Formula, Symmetry, Case, Functional, Remark, Energy of the lowest plasmon for the best-conducting or the mean polarisation [eV]
cubic Tm4NiAl, F-43m, "wavelength: 365, thickness: 10", "r2SCAN, for the best-conducting or the mean polarisation", above a zero of ε1 at 1.60 eV that is too damped to count, 13.48
ε-Cu15Si4, -, -, "r2SCAN, for the best-conducting or the mean polarisation", -, 18.75
Y3IrGa3, Cmcm, "wavelength: 633, thickness: 10", "r2SCAN, for the best-conducting or the mean polarisation", above a zero of ε1 at 2.70 eV that is too damped to count, 14.50
hexagonal La2Co2Cl, P-6m2, -, "r2SCAN, for the best-conducting or the mean polarisation", above a zero of ε1 at 0.45 eV that is too damped to count, 9.30
orthorhombic MnGaAl, Amm2, -, "r2SCAN, for the best-conducting or the mean polarisation", above a zero of ε1 at 1.41 eV that is too damped to count, 16.13
orthorhombic YNiIn2, Cmcm, -, "r2SCAN+rVV10, for the best-conducting or the mean polarisation", above a zero of ε1 at 1.08 eV that is too damped to count, 12.73
LaGeBi, Cmcm, "wavelength: 633, thickness: 10", "r2SCAN, for the best-conducting or the mean polarisation", above a zero of ε1 at 2.54 eV that is too damped to count, 14.22
tetragonal MnRhZn6, P4/mmm, -, "r2SCAN, for the best-conducting or the mean polarisation", above a zero of ε1 at 2.91 eV that is too damped to count, 14.43
rhombohedral Hf4C3N, R-3m, -, "r2SCAN, for the best-conducting or the mean polarisation", above a zero of ε1 at 1.41 eV that is too damped to count, 22.01
Rh2InSi, Pmmn, -, "r2SCAN, for the best-conducting or the mean polarisation", above a zero of ε1 at 3.57 eV that is too damped to count, 17.76
trigonal Ti2Nb3Mo4, P-3m1, -, "r2SCAN, for the best-conducting or the mean polarisation", above a zero of ε1 at 3.46 eV that is too damped to count, 11.20
orthorhombic UFeSi, Pnma, -, "r2SCAN, for the best-conducting or the mean polarisation", above a zero of ε1 at 0.40 eV that is too damped to count, 16.86
tetragonal HfTaC2, I41/amd, -, "r2SCAN, for the best-conducting or the mean polarisation", above a zero of ε1 at 1.96 eV that is too damped to count, 22.49
MgZr6O12, R-3, -, "r2SCAN+rVV10, for the best-conducting or the mean polarisation", above a zero of ε1 at 0.13 eV that is too damped to count, 14.19
monoclinic Sc4SbTe4, C2/m, -, "r2SCAN+rVV10, for the best-conducting or the mean polarisation", above a zero of ε1 at 0.81 eV that is too damped to count, 16.33
orthorhombic AcNiZn2, Cmcm, -, "r2SCAN, for the best-conducting or the mean polarisation", -, 11.30
orthorhombic Sc2NiSi, Amm2, -, "r2SCAN+rVV10, for the best-conducting or the mean polarisation", above a zero of ε1 at 3.33 eV that is too damped to count, 15.16
tetragonal PrCu2Sn2, P4/nmm, "wavelength: 500, thickness: 10", "r2SCAN, for the best-conducting or the mean polarisation", above a zero of ε1 at 1.56 eV that is too damped to count, 13.30
ZrMoN, P4/nmm, "wavelength: 555, thickness: 200", "PBEsol, for the best-conducting or the mean polarisation", above a zero of ε1 at 1.11 eV that is too damped to count, 16.62
orthorhombic HfCoSi, Pnma, -, "r2SCAN, for the best-conducting or the mean polarisation", above a zero of ε1 at 0.27 eV that is too damped to count, 19.78
rhombohedral CuSn2Sb3, R3m, -, "r2SCAN+rVV10, for the best-conducting or the mean polarisation", -, 15.07
monoclinic ScHf2N3, C2/m, -, "r2SCAN+rVV10, for the best-conducting or the mean polarisation", -, 2.85
tetragonal Fe4Co5, I4/mmm, -, "r2SCAN, for the best-conducting or the mean polarisation", above a zero of ε1 at 2.27 eV that is too damped to count, 6.93
orthorhombic La3Pd7Ge4, Immm, -, "r2SCAN, for the best-conducting or the mean polarisation", above a zero of ε1 at 2.00 eV that is too damped to count, 12.55